When the Na₂CaI₄ (110) surface (Cmmm) is calculated with r2SCAN+rVV10, the specific surface energy is 0.2 J/m². When ThAsN (P21/m) is calculated with DFT (r2SCAN), the modulus of elasticity in shear is 28 GPa and the elastic modulus (E) is 73 GPa. We ran DFT (r2SCAN) on the MnAl₅ (100) surface (C2/m) and found that its specific surface energy is 1.0 J/m². We ran DFT (r2SCAN) on TiNb5C4 (R-3m) and found that its modulus of elasticity in shear is 139 GPa and its elastic modulus (E) is 350 GPa. When Y4PdGa3 (Pmm2) is calculated with the RPA on formation and cohesion (on r2SCAN's orbitals), the cohesive energy E_coh from ACFDT-RPA is 4.35 eV per atom and the energy of formation from the elements within the RPA is -0.74 eV per atom. We ran DFT (r2SCAN) on the SrAg₉Al₂ (210) surface (I4₁/amd) and found that its work function φ is 4.0 eV. When Nd3Te4 (I-43d) is calculated with DFT (r2SCAN) (remark: 4f levels left out), the theoretical energy band gap is 0.0 eV. When Ti2NbSi (P42/n) is calculated with DFT (r2SCAN), the bulk modulus is 156 GPa.